optB88-vdW//rev-vdW-DF2 gives CH2C(C)C(C)CHO(ads) → CH2C(C)C(C)CO(ads) + H(ads) on the Ru(0001) surface (remark: not checked against measurements) a ΔE_rxn (species adsorbed separately) of 0.19 eV. r2SCAN+rVV10//rev-vdW-DF2 predicts that the reaction of adsorbed MoCl with adsorbed H to give adsorbed Mo and adsorbed HCl on the (321) surface of molybdenum (remark: this method puts whole depositions too far uphill) has a ΔE_rxn (species adsorbed separately) of 2.95 eV.